DFT results

Compound, Symmetry, Method, Result
Zr4GaSn, P4/mcc, r²SCAN, plasma frequency 3.54 eV; rms Fermi velocity 3.64 ×10⁵ m/s; resistivity times mean free path 15.3 ×10⁻¹⁶ Ω m²; lowest plasma frequency 3.07 eV; highest plasma frequency 4.34 eV; resistivity times mean free path along best axis 11.7 ×10⁻¹⁶ Ω m²
ScRhZn11, C2/m, r²SCAN, shear modulus 48.6 GPa; Young's modulus 126 GPa; Poisson ratio 0.30; density 7.50 g/cm³; hydrostatic bulk modulus 106 GPa; universal anisotropy index 0.48